Compound	Case	Method	Remark	Result
the reaction Mo((CH3)3CN)2(NH2)* → Mo((CH3)3CN)2(NH)* + H* on Mo/N-terminated β-Mo2N(001)	-	rev-vdW-DF2	this method missed its lab check; the program warned about an electronic state	forward activation barrier from the adsorbed reactant 1.17 eV
the reaction Ta((CH3)3CN)(N(CH3)2)N* → Ta((CH3)3CN)(N(CH3)2)* + N* on N-terminated ε-TaN(10-11)	-	optB88-vdW//rev-vdW-DF2	the same calculation in rev-vdW-DF2 missed its lab check	forward activation barrier from the adsorbed reactant 1.10 eV
reaction Ru(chd)(CO)3* → Ru(CO)3* + chd* on Ru(0001) precovered with 7.5 NH per nm²	1.59 nm² cell, chd: 1,3-cyclohexadiene	rev-vdW-DF2	this method missed its lab check on clean surfaces' barriers; only an estimate, as no saddle converged	forward activation barrier from the adsorbed reactant 1.84 eV; Ea,app (from the gas-phase reactant) -1.07 eV
surface reaction CH3C(CH2)NCCHN* → CH2C(CH2)NCCHN* + H* on the Ni-terminated δ-Ni2Si(100) surface (axes b < a < c)	-	optB88-vdW//rev-vdW-DF2	the same calculation in rev-vdW-DF2 missed its lab check	forward activation barrier from the adsorbed reactant 0.81 eV
the reaction Mo(C6H6)2* → Mo(C6H6)* + C6H6* on Mo(321)	-	rev-vdW-DF2	this method missed its lab check; DFT didn't follow the whole path	forward activation barrier from the adsorbed reactant 0.12 eV; Ea,app (from the gas-phase reactant) -4.72 eV
reaction NbHCp2* → NbCp2* + H* on Si-terminated NbSi2(10-12)	-	RPBE//rev-vdW-DF2	the surface itself rearranges; the barrier may be far too high, as the path may not begin at the reactant's lowest pose	forward activation barrier from the adsorbed reactant 1.11 eV
Ti(HF)(NH)F3* → Ti(NH)F3* + HF* on N/Ti-terminated TiN(100)	-	RPBE//rev-vdW-DF2	freeing the products takes more than this barrier; a reactant or product has no intact minimum	forward activation barrier from the adsorbed reactant 0.09 eV
reaction Rh(CH2CHCH2)(CO)2* → Rh(CO)2* + CH2CHCH2* on Si-terminated MnP-type RhSi(011) (axes b < a < c)	-	RPBE//rev-vdW-DF2	the top lies below the separated reactants or products	forward activation barrier from the adsorbed reactant -0.15 eV; Ea,app (from the gas-phase reactant) -1.18 eV